First-principles data

| formula | system | method | remark | result |
|---|---|---|---|---|
| amorphous In-Ga-Zn oxide (In:Ga:Zn = 10:1:1) | O atom (bonded to 3 In at 2.07 to 2.18 Å), defect-free, quenched sample 1 | HSE06 on r²SCAN geometries | such values missed their lab check; a learned potential made the glass | nuclear quadrupole coupling constant C_Q of ¹⁷O 5.87 MHz |
| amorphous multicomponent oxide with In, Ga and Zn cations in a mole ratio of 4:2:3 | O atom (bonded to 1 In, 1 Ga and 1 Zn; 3.68 Å from the defect) at an O vacancy holding two H (charge 0; as two H on metals; the missing O was bonded to 2 In and 2 Ga; nearest metals Ga at 1.7 Å, Ga at 2.2 Å, In at 2.4 Å, In at 2.4 Å and Zn at 3.6 Å) | HSE06 on r²SCAN geometries | such values missed their lab check; a learned potential made the glass | nuclear quadrupole coupling constant C_Q of ¹⁷O 5.79 MHz |
| amorphous In-Ga-Zn oxide (In:Ga:Zn = 1:1:2) | O atom (bonded to 1 In, 1 Ga and 2 Zn; 3.34 Å from the defect) at interstitial H (charge +1; as a hydroxyl; nearest metals Ga at 2.4 Å, Zn at 2.5 Å, Zn at 2.6 Å, Zn at 2.8 Å and Ga at 2.9 Å) | LAK on r²SCAN geometries | such values missed their lab check; a learned potential made the glass | nuclear quadrupole coupling constant C_Q of ¹⁷O 2.95 MHz |
| underdense amorphous InGaZnO4 of density 5.53 g/cm³ | O atom (bonded to 1 Ga and 2 Zn; 2.49 Å from the defect) at an O vacancy holding two H (charge 0; as two H on metals; the missing O was bonded to 2 In and 2 Zn; nearest metals In at 2.0 Å, Zn at 2.2 Å, In at 2.3 Å, Zn at 2.5 Å and Zn at 3.5 Å) | r²SCAN | such values missed their lab check; a learned potential made the glass | nuclear quadrupole coupling constant C_Q of ¹⁷O 5.22 MHz; electric-field-gradient (EFG) asymmetry η 0.36 |
| amorphous In2O3 | O atom (bonded to 4 In; 2.90 Å from the defect) at an O vacancy (charge 0; the missing O was bonded to 3 In; nearest metals In at 1.5 Å, In at 1.8 Å, In at 3.0 Å, In at 3.6 Å and In at 3.7 Å) | HSE06 on r²SCAN geometries | such values missed their lab check; a learned potential made the glass | nuclear quadrupole coupling constant C_Q of ¹⁷O 2.89 MHz |
| amorphous In-Ga oxide (In:Ga = 1:2) | O atom (bonded to 2 Ga at 1.82 to 1.85 Å), defect-free, quenched sample 2 | LAK on r²SCAN geometries | such values missed their lab check; a learned potential made the glass | nuclear quadrupole coupling constant C_Q of ¹⁷O 4.83 MHz |
| amorphous Ga-Zn-O with Ga:Zn = 1:2 | O atom (bonded to 2 Ga and 1 Zn at 1.85 to 2.00 Å), defect-free, quenched sample 1 | r²SCAN with semicore states | such values missed their lab check; a learned potential made the glass; the sign means little, as η is near 1 | nuclear quadrupole coupling constant C_Q of ¹⁷O -5.52 MHz |
| amorphous multicomponent oxide with In, Ga and Zn cations in a mole ratio of 1:3:6 | O atom (of a hydroxyl; neighbours Ga at 1.97 Å (which has 4 O), Zn at 2.09 Å (4 O), In at 2.52 Å (4 O); H at 0.999 Å; 1.0 Å from the defect) at interstitial H (charge -1; as a hydroxyl; nearest metals Ga at 2.4 Å, Zn at 2.6 Å, In at 2.7 Å, In at 2.7 Å and Zn at 3.0 Å) | LAK on r²SCAN geometries | such values missed their lab check; a learned potential made the glass; metals trap two of the electrons, and in HSE06 such forms are almost never as stable as charge +1; the sign means little, as η is near 1 | nuclear quadrupole coupling constant C_Q of ¹⁷O -4.39 MHz; electric-field-gradient (EFG) asymmetry η 0.98 |
| amorphous In-Ga-Zn oxide (In:Ga:Zn = 4:1:1) | O atom (bonded to 2 In and 1 Ga; 3.23 Å from the defect) at interstitial H (charge -1; as a hydroxyl; nearest metals In at 2.5 Å, Zn at 2.6 Å, In at 2.7 Å, In at 2.7 Å and In at 3.0 Å) | r²SCAN | such values missed their lab check; a learned potential made the glass; it may ionize in a larger cell; metals trap two of the electrons, and in HSE06 such forms are almost never as stable as charge +1 | nuclear quadrupole coupling constant C_Q of ¹⁷O 3.48 MHz; electric-field-gradient (EFG) asymmetry η 0.37 |
| amorphous Ga2O3 | O atom (bonded to 3 Ga; 2.73 Å from the defect) at an O vacancy (charge +2; the missing O was bonded to 3 Ga; nearest metals Ga at 1.9 Å, Ga at 2.0 Å, Ga at 2.1 Å, Ga at 2.7 Å and Ga at 2.9 Å) | HSE06 on r²SCAN geometries | such values missed their lab check; a learned potential made the glass | nuclear quadrupole coupling constant C_Q of ¹⁷O 6.85 MHz |
| amorphous multicomponent oxide with In, Ga and Zn cations in a mole ratio of 1:2:1 | O atom (bonded to 2 Ga and 1 Zn; 2.94 Å from the defect) at an O vacancy (charge 0; the missing O was bonded to 3 Ga; nearest metals Ga at 1.5 Å, Ga at 1.7 Å, Ga at 2.6 Å, Ga at 3.4 Å and Zn at 3.4 Å) | LAK on r²SCAN geometries | such values missed their lab check; a learned potential made the glass | nuclear quadrupole coupling constant C_Q of ¹⁷O 5.33 MHz |
| amorphous In-Ga-Zn oxide (In:Ga:Zn = 5:1:3) | O atom (bonded to 4 In; 2.22 Å from the defect) at interstitial H (charge +1; as a hydroxyl; nearest metals In at 2.6 Å, Zn at 2.6 Å, In at 2.6 Å, In at 2.6 Å and In at 2.7 Å) | HSE06 on r²SCAN geometries | such values missed their lab check; a learned potential made the glass | nuclear quadrupole coupling constant C_Q of ¹⁷O 2.46 MHz |
| amorphous In-Ga oxide (In:Ga = 1:5) | O atom (bonded to 4 Ga at 1.86 to 2.17 Å), defect-free, quenched sample 1 | r²SCAN | such values missed their lab check; a learned potential made the glass | nuclear quadrupole coupling constant C_Q of ¹⁷O -2.93 MHz; electric-field-gradient (EFG) asymmetry η 0.85 |
| amorphous In-Ga oxide (In:Ga = 3:1) | O atom (bonded to 4 In; to 3 In without the defect; 3.57 Å from the defect) at an O vacancy (charge 0; the missing O was bonded to 3 In and 1 Ga; nearest metals In at 1.9 Å, In at 2.2 Å, In at 2.5 Å, Ga at 3.1 Å and Ga at 3.5 Å) | HSE06 on r²SCAN geometries | such values missed their lab check; a learned potential made the glass; it may ionize in a larger cell; includes a lasting rearrangement of the glass; the sign means little, as η is near 1 | nuclear quadrupole coupling constant C_Q of ¹⁷O 2.22 MHz |
| amorphous multicomponent oxide with In, Ga and Zn cations in a mole ratio of 1:1:4 | O atom (bonded to 2 Ga and 1 Zn; 3.05 Å from the defect) at interstitial H (charge +1; as a hydroxyl; nearest metals Zn at 2.3 Å, Ga at 2.4 Å, Ga at 2.7 Å, Zn at 2.8 Å and Zn at 3.2 Å) | HSE06 on r²SCAN geometries | such values missed their lab check; a learned potential made the glass; includes a lasting rearrangement of the glass | nuclear quadrupole coupling constant C_Q of ¹⁷O 5.83 MHz |
| amorphous multicomponent oxide with In, Ga and Zn cations in a mole ratio of 2:1:1 | O atom (bonded to 2 In and 1 Ga; 3.42 Å from the defect) at an O vacancy (charge 0; the missing O was bonded to 3 In and 1 Zn; nearest metals Zn at 1.7 Å, In at 1.8 Å, In at 2.2 Å, In at 2.6 Å and Zn at 3.5 Å) | HSE06 on r²SCAN geometries | such values missed their lab check; a learned potential made the glass | nuclear quadrupole coupling constant C_Q of ¹⁷O 5.14 MHz |
| amorphous In-Zn-O with In:Zn = 1:3 | O atom (bonded to 4 Zn; 3.85 Å from the defect) at interstitial H (charge -1; as a hydroxyl; nearest metals In at 2.3 Å, Zn at 2.4 Å, Zn at 2.6 Å, In at 2.7 Å and Zn at 2.7 Å) | LAK on r²SCAN geometries | such values missed their lab check; a learned potential made the glass; it may ionize in a larger cell; metals trap two of the electrons, and in HSE06 such forms are almost never as stable as charge +1 | nuclear quadrupole coupling constant C_Q of ¹⁷O -2.11 MHz |
| amorphous multicomponent oxide with In, Ga and Zn cations in a mole ratio of 2:1:2 | O atom (bonded to 1 In and 2 Zn; 3.94 Å from the defect) at an O vacancy (charge 0; the missing O was bonded to 1 In, 1 Ga and 1 Zn; nearest metals Ga at 1.5 Å, Zn at 1.6 Å, In at 2.2 Å, Zn at 3.3 Å and Zn at 3.4 Å) | r²SCAN | such values missed their lab check; a learned potential made the glass | nuclear quadrupole coupling constant C_Q of ¹⁷O 3.84 MHz; electric-field-gradient (EFG) asymmetry η 0.62 |
| amorphous Ga-Zn-O with Ga:Zn = 1:1 | O atom (of a hydroxyl; neighbours Ga at 1.85 Å (which has 4 O), Zn at 2.03 Å (4 O), Zn at 2.47 Å (3 O); H at 0.977 Å; 0.98 Å from the defect) at interstitial H (charge -1; as a hydroxyl; nearest metals Ga at 2.5 Å, Ga at 2.5 Å, Zn at 2.5 Å, Zn at 2.6 Å and Zn at 2.8 Å) | LAK on r²SCAN geometries | such values missed their lab check; a learned potential made the glass; metals trap two of the electrons, and in HSE06 such forms are almost never as stable as charge +1 | nuclear quadrupole coupling constant C_Q of ¹⁷O -6.97 MHz; electric-field-gradient (EFG) asymmetry η 0.74 |
| amorphous multicomponent oxide with In, Ga and Zn cations in a mole ratio of 1:3:2 | O atom (bonded to 1 In and 2 Ga; to 2 In and 2 Ga without the defect; 2.89 Å from the defect) at an O vacancy (charge +2; the missing O was bonded to 2 In, 1 Ga and 1 Zn; nearest metals In at 2.1 Å, Ga at 2.2 Å, Zn at 2.5 Å, Zn at 3.6 Å and In at 3.6 Å) | LAK on r²SCAN geometries | such values missed their lab check; a learned potential made the glass | nuclear quadrupole coupling constant C_Q of ¹⁷O 6.31 MHz |
| amorphous multicomponent oxide with In, Ga and Zn cations in a mole ratio of 2:2:1 | O atom (bonded to 1 In, 2 Ga and 1 Zn at 1.85 to 2.45 Å), defect-free, quenched sample 3 | LAK on r²SCAN geometries | such values missed their lab check; a learned potential made the glass; the sign means little, as η is near 1 | nuclear quadrupole coupling constant C_Q of ¹⁷O -2.62 MHz |
| amorphous multicomponent oxide with In, Ga and Zn cations in a mole ratio of 5:1:6 | O atom (bonded to 1 In and 2 Zn at 1.92 to 2.04 Å), defect-free, quenched sample 1 | HSE06 on r²SCAN geometries | such values missed their lab check; a learned potential made the glass; the sign means little, as η is near 1 | nuclear quadrupole coupling constant C_Q of ¹⁷O -2.53 MHz |
| amorphous In-Zn oxide (In:Zn = 2:1) | O atom (bonded to 4 In; 3.00 Å from the defect) at interstitial H (charge -1; as H on metal; nearest metals Zn at 1.7 Å, In at 1.8 Å, Zn at 3.0 Å, In at 3.2 Å and In at 3.3 Å) | HSE06 on r²SCAN geometries | such values missed their lab check; a learned potential made the glass; usually not the lowest form at this charge | nuclear quadrupole coupling constant C_Q of ¹⁷O -2.87 MHz |
| amorphous multicomponent oxide with In, Ga and Zn cations in a mole ratio of 3:2:1 | O atom (bonded to 3 In; to 3 In and 1 Zn without the defect; 3.59 Å from the defect) at interstitial H (charge -1; as a hydroxyl; nearest metals Zn at 2.3 Å, Ga at 2.5 Å, In at 2.7 Å, In at 2.7 Å and In at 2.7 Å) | LAK on r²SCAN geometries | such values missed their lab check; a learned potential made the glass; it may ionize in a larger cell; metals trap two of the electrons, and in HSE06 such forms are almost never as stable as charge +1; includes a lasting rearrangement of the glass | nuclear quadrupole coupling constant C_Q of ¹⁷O 3.91 MHz |